Computed values

Ca6Al2O (space group C2/m, #12) / r2SCAN+rVV10 (remark: the magnetic order is undecided) / magnetic moment 0.11 μB/atom